According to DFT-HSE06, the N–vacancy complex (N_C–V_Si) in beta-SiC (3C polytype, charge 0, spin 3/2, about C3v symmetry, nucleus: C with 4 Si at 1.88 to 1.90 Å, 2.91 Å from the atom with the most spin, mean of 6 alike) (remark: a state with opposed spins is lower; not HSE06's ground state) has a principal ¹³C hyperfine coupling constant of smallest magnitude of 4.57 MHz, a middle principal component of the carbon-13 HFC tensor (ordered by magnitude) of 4.62 MHz, a principal ¹³C hyperfine coupling constant of largest magnitude of 9.13 MHz and a core polarisation term of the ¹³C isotropic HFCC of -1.44 MHz.